[LDA] GeHgMgP₄Si (#82) (remark: doubtful: it includes the strain energy of another functional's geometry): excess enthalpy over a mechanical mixture of I-4 MgHgSi₂P₄ and I-4 MgHgGe₂P₄ = -0.219 meV/atom